DFT results

- *Ir(CH₂CHCH₂)₃ → *Ir(CH₂CHCH₂)₂(CH₂CCH₂) + *H on NH*-precovered Ir(111), 3.7 NH* nm⁻², supercell area of 1.61 nm²: harmonic transition-state theory on optB88-vdW//rev-vdW-DF2 (remark: the same calculation in rev-vdW-DF2 missed its lab check on clean surfaces' barriers; the layer rearranges into a lower form than its reference; counts from the reactant's rearranged layer; the top may be too high, as its layer is in a higher form than the reactant's; the search may have missed a lower arrangement of the layer; the barrier may be too low, as DFT didn't follow the whole path; may be too fast, as any rise to the separated fragments isn't counted) 200 °C forward rate constant, log10(k/s⁻¹) 9.4, 300 °C forward rate constant, log10(k/s⁻¹) 9.9, 400 °C forward rate constant, log10(k/s⁻¹) 10.2
- reaction Ru(CH2CHCH2)2(cod)* + O* → Ru(CH2CHCH2)(CH2CHCH)(cod)* + OH* on Ru(0001) precovered with 7.5 O per nm², 1.59 nm² cell, cod: 1,5-cyclooctadiene: harmonic transition-state theory on RPBE//rev-vdW-DF2 (remark: may be too fast, as any rise to the separated fragments isn't counted) log10 of the forward rate constant in s⁻¹ at 200 °C, per site at unit coverages -1.0, log10 of the forward rate constant in s⁻¹ at 300 °C, per site at unit coverages 1.3, log10 of the forward rate constant in s⁻¹ at 400 °C, per site at unit coverages 3.0